Simulation summary

* diamond-cubic Ge, pair made of F at an interstitial site and a lattice vacancy, at the measured lattice, charge -1, spin 1, about Cs symmetry, nucleus: Ge with 3 Ge at 2.47 to 2.53 Å, 3.36 Å from the atom with the most spin: r2SCAN on HSE06 geometries (remark: the ground state is unsure; probably depends on the cell's size; the isotropic part lacks core polarization) isotropic ⁷³Ge hyperfine constant -124 MHz, anisotropic ⁷³Ge hyperfine coupling constant b (A∥ = a + 2b) -2.68 MHz